r2SCAN run on tetragonal LaCo₂BP in No. 107, neutral point defect v_La, 25-site supercell finished: electronic density of states near the Fermi level (within about 0.4 eV) = 0.541 states/eV per atom
HSE06 run on triclinic Cs₃Li₃Fe₃AsS₅ in No. 1, two widely spaced dopants finished: theoretical HOMO-LUMO gap = 1.070 eV, net μ_spin per cell = 26 μ_B, largest local magnetic moment (spin contribution) = 3.646 μ_B
GAM run on trigonal InSiTe₃ in No. 162, point defect Rh_In, 1 of 6 replaced finished: theoretical largest Eg near the Fermi energy = 0.585 eV, theoretical HOMO-LUMO gap = 0.585 eV
PBEsol run on tetragonal intermetallic La₄Pt in No. 87 finished: electronic density of states near the Fermi level (within about 0.4 eV) = 1.271 states/eV per atom
rSCAN run on rhombohedral In₅GaN₆ (indium gallium nitride) in No. 146, point defect C_N (site 4 of 4), 1 of 12 replaced (remark: doubtful: it includes the strain energy of another functional's geometry) finished: ΔE_sub = 3.23 eV
PBEsol run on tetragonal intermetallic UCoGa₅ in No. 123, point defect Ni_Co, 1 of 4 replaced finished: electronic density of states near the Fermi level (within about 0.4 eV) = 0.983 states/eV per atom
PET-MAD-S 1.6+D3(BJ) (machine-learned potential) run on monoclinic AuGaS₂ (gold gallium sulfide) in No. 9, (010) face, 12.6 Å thin film finished: surface energy per unit area = 0.50 J m-2
HSE06 run on Hg7Se2Te5 in Cm, neutral Se vacancy (site 1 of 2), 42-atom cell finished: theoretical HOMO-LUMO gap = 0.082 eV
PBEsol run on orthorhombic Mn₃WFe₂B₄ (manganese tungsten iron boride) in No. 38 finished: theoretical band gap = 0.00 eV
PBEsol+SOC run on B2 PdCu, point defect Pt_Cu, 1 of 16 replaced (remark: doubtful) finished: electronic density of states near the Fermi level (within about 0.4 eV) = 0.976 states/eV per atom
r2SCAN run on monoclinic AgSnMnTe₃ (silver tin manganese telluride) in No. 11, (100) face, 15.1 Å thin film finished: magnetic moment = 0.67 μ_B/atom
r2SCAN run on FeSb₂O₆, (100) thin film, thickness of about 9 Å, with substitution of the outermost O by Se finished: magnetic moment = 0.44 μ_B/atom
BLYP run on rhombohedral Na₄AgCl₅ (sodium silver chloride) in No. 166, (112̄0) face, 5.9 Å thin film (remark: doubtful: it includes the strain energy of another functional's geometry) finished: surface energy per unit area = 0.28 J m-2
HSE06 run on cubic intermetallic Ti₆PdSn in No. 200, neutral point defect v_Ti, 32-site supercell finished: electronic density of states near the Fermi level (within about 0.4 eV) = 0.753 states/eV per atom
PET-OMAD-S (machine-learned potential) run on trigonal intermetallic Pd₂In₃ in No. 164, point defect Y_In (11-fold site), 1 of 18 replaced finished: ΔE_sub = -0.62 eV
vdW-DF3-opt1 run on hexagonal intermetallic Sc₃CoAl₃Sn₂ in No. 189 finished: electronic density of states near the Fermi level (within about 0.2 eV) = 0.378 states/eV per atom
r²SCAN+rVV10 run on hexagonal intermetallic TaNiGa in No. 189 finished: volume = 13.9 Å³/atom
PBEsol run on Sc5ZrSb6 in C2/m finished: compression modulus = 77 GPa
PET-MAD-S 1.6 (machine-learned potential) run on tetragonal CsRbCu₂F₆ (cesium rubidium copper fluoride) in No. 97 finished: compression modulus = 40 GPa
PET-MAD-S 1.6 (machine-learned potential) run on orthorhombic intermetallic Ba₃Sr₅Mg in No. 44 finished: vt (polycrystal) = 1.491 km s⁻¹, elastic Debye temperature θD = 131.4 K
HSE12 run on triclinic TlAsS₂ in No. 2, 2D slab, thickness of 2 layers finished: theoretical Eg (direct) = 2.308 eV; vs experimental value: bulk TlAsS2 (lorandite, P21/c): band gap 1.8 eV
LDA run on tetragonal RbCl₂ (rubidium chloride) in No. 139, point defect Se_Cl (6-fold site), 1 of 20 replaced finished: theoretical largest Eg near the Fermi energy = 1.514 eV
r2SCAN run on rhombohedral Pb₃Sn₂Se₅ (lead tin selenide) in No. 166, (112̄0) face, 6.4 Å thin film finished: ionization potential (IP) = 4.25 eV
r2SCAN run on rhombohedral Pd₃AuSn₂Sb₆ (palladium gold tin antimonide) in No. 148, (0001) face, 7.5 Å thin film finished: average nearest-neighbor distance = 2.684 Å, slab thickness between the outermost nuclei = 6.337 Å, separation of the closest pair of atoms = 2.633 Å